Simulation summary

crystal & space group & functional & result \\
\hline
monoclinic Rb4AuHCl2 & P2/m & HSE06 & calculated density 3.392 g cm⁻³; mean nearest-neighbor separation 3.306 Å; length of lattice vector a 8.195 Å; unit cell dimension b 4.708 Å; unit-cell parameter c 8.207 Å; angle between the a and c axes of the conventional cell 109.2 degrees \\
trigonal Hg4Zn2S3Se3 & P3m1 & PBEsol & calculated density 7.046 g cm⁻³; mean nearest-neighbor separation 2.489 Å; length of lattice vector a 4.104 Å; unit-cell parameter c 20.46 Å; mean distance between the mercury site and the 4 closest atoms 2.577 Å \\